Task: estimate the r2SCAN+U result for wakefieldite (CeVO4) (300 K).
Answer: lattice thermal conductivity along the a axis within a single 100 nm grain 4.7 W/m·K, lattice thermal conductivity κL of an individual 100 nm crystallite along the b axis 4.7 W/m·K and κL ∥ c (within one 100 nm grain) 6.6 W/m·K